{"formula": "Rb2CdGeS4", "sg": "Pca21", "xc": "r2SCAN+rVV10", "net magnetic moment [μB per atom]": 0.0}
{"formula": "CuTeCl5", "sg": "P4/n, #85", "xc": "perturbation theory (r2SCAN+U)", "electronic permittivity, as AMSET was given it": 4.8}
{"formula": "Fe2Ga3N5", "sg": "I-4m2, #119", "xc": "PBEsol", "density [g/cm³]": 6.20, "energy above competing phases [meV/atom]": 132, "states at Fermi level [per eV per atom]": 0.42}
{"formula": "BiTa3O10", "sg": "Pmm2, #25", "xc": "r2SCAN", "remark": "or more", "electron mass in the heaviest direction [mₑ]": 50, "hole mass in the heaviest direction [mₑ]": 50}